DFT results

transition-state theory on HSE06-D3(BJ)//r2SCAN+rVV10 (no better than guessing on published processes) predicts that the initial uptake of MoO2Cl2 with no inhibitor on Si(100)-(2×1), with one OH and one H on each dimer, and every OH on the same side of the row versus amorphous HfO2 with 6.7 OH per nm² (precursor at 10 Pa) (remark: r2SCAN+rVV10 missed its lab check on sticking probabilities; first steps on ideal surfaces, not a film's selectivity; one patch of a glass that a learned potential made; this approach missed its lab check on selectivity) has a log10 of the uptake rate on hydroxylated Si over that on HfO2 (250 °C) of -2.2, a log10 of the uptake rate on hydroxylated Si over that on HfO2 (400 °C) of -2.8 and a log10 of the uptake rate on hydroxylated Si over that on HfO2 (550 °C) of -3.2.